At the r2SCAN meta-GGA level, tetragonal Ta$_{2}$ReSi [P4$_{2}$/nbc, no. 133] shows a magnetization M of 0.0 μB/atom. According to HSE06 hybrid DFT, orthorhombic ordered In$_{0.5}$Al$_{1.5}$O$_{3}$ [Pnma, no. 62] has a magnetization M of 0.0 μB/atom. According to r2SCAN+rVV10, Co2B2O3Se3 [P-1] (remark: the magnetic order is undecided) has a magnetization M of 0.0 μB/atom. At the r2SCAN+rVV10 level, orthorhombic Ni$_{2}$Au$_{2}$Se$_{5}$ [Pca2$_{1}$, no. 29] shows a magnetization M of 0.0 μB/atom. At the r2SCAN+rVV10 level, hexagonal HfNbSe$_{4}$ [P6$_{3}$/mmc, no. 194] (remark: the magnetic order is undecided) shows a magnetization M of 0.1 μB/atom. According to r2SCAN+rVV10, monoclinic AsSe$_{2}$ [C2, no. 5] has a magnetization M of 0.0 μB/atom. According to r2SCAN+U, monoclinic Ni$_{3}$Sb$_{2}$O$_{8}$ [Cm, no. 8] has a magnetization M of 0.0 μB/atom. According to r2SCAN meta-GGA, hexagonal Ti$_{3}$B$_{5}$C [P$\bar{6}$2m, no. 189] has a magnetization M of 0.0 μB/atom. At the r2SCAN+rVV10 level, monoclinic Ag$_{2}$InSbO$_{6}$ [C2/c, no. 15] (remark: the magnetic order is undecided) shows a magnetization M of 0.0 μB/atom. According to r2SCAN meta-GGA, orthorhombic CoAl$_{2}$Si [Cmcm, no. 63] has a magnetization M of 0.0 μB/atom. At the r2SCAN meta-GGA level, HfV2Co [Pmma] (remark: the magnetic order is undecided) shows a magnetization M of 0.0 μB/atom. According to r2SCAN meta-GGA, monoclinic NiPd$_{5}$ [C2/m, no. 12] has a magnetization M of 0.4 μB/atom. According to r2SCAN meta-GGA, monoclinic Rb$_{3}$Y$_{2}$(AsO$_{4}$)$_{3}$ [C2, no. 5] has a magnetization M of 0.0 μB/atom. According to r2SCAN meta-GGA, monoclinic CaAgO$_{2}$ [C2/m, no. 12] has a magnetization M of 0.0 μB/atom. At the r2SCAN meta-GGA level, Li4Fe3CoAs4 [P-42m] shows a magnetization M of 0.1 μB/atom. At the r2SCAN+rVV10 level, Ca3ZrSe4 [P3m1] shows a magnetization M of 0.0 μB/atom. According to r2SCAN+rVV10, triclinic Ca$_{2}$MoSe$_{3}$ [P$\bar{1}$, no. 2] has a magnetization M of 0.0 μB/atom. At the r2SCAN meta-GGA level, rhombohedral MgAl$_{6}$Nb$_{6}$O$_{18}$ [R$\bar{3}$, no. 148] shows a magnetization M of 0.0 μB/atom. At the r2SCAN meta-GGA level, CuAlS2 [P-42m] shows a magnetization M of 0.0 μB/atom. According to r2SCAN+rVV10, hexagonal V$_{2}$MoS$_{6}$ [P6$_{3}$/mmc, no. 194] (remark: the magnetic order is undecided) has a magnetization M of 0.2 μB/atom. At the HSE06 hybrid DFT level, defect stannite zinc gallium selenide shows a magnetization M of 0.0 μB/atom. At the r2SCAN+rVV10 level, hexagonal ZnBe$_{2}$S$_{3}$ [P6$_{1}$, no. 169] shows a magnetization M of 0.0 μB/atom. At the HSE06 hybrid DFT level, pyrite-type germanium dioxide shows a magnetization M of 0.0 μB/atom. At the r2SCAN meta-GGA level, Sr3SnOSe4 [Cmcm] shows a magnetization M of 0.0 μB/atom. At the r2SCAN meta-GGA level, trigonal Gd$_{2}$MgO$_{4}$ [P$\bar{3}$m1, no. 164] shows a magnetization M of 0.0 μB/atom. According to r2SCAN+U, cubic NaFe$_{3}$O$_{5}$ [F23, no. 196] has a magnetization M of 0.0 μB/atom. At the DFT (PBEsol) level, orthorhombic Ca$_{2}$La$_{3}$Ge$_{5}$ [C222$_{1}$, no. 20] shows a magnetization M of 0.0 μB/atom. According to r2SCAN meta-GGA, RuCu [Pmma] has a magnetization M of 0.0 μB/atom. According to r2SCAN meta-GGA, orthorhombic Li$_{2}$Pt$_{5}$Al [Immm, no. 71] has a magnetization M of 0.0 μB/atom. According to r2SCAN meta-GGA, hexagonal Ti$_{4}$SiN$_{3}$ [P6$_{3}$/mmc, no. 194] has a magnetization M of 0.0 μB/atom. At the r2SCAN meta-GGA level, triclinic YMoO$_{4}$ [P$\bar{1}$, no. 2] shows a magnetization M of 0.0 μB/atom. According to r2SCAN meta-GGA, tetragonal HfTa$_{2}$ [I4/mmm, no. 139] has a magnetization M of 0.0 μB/atom.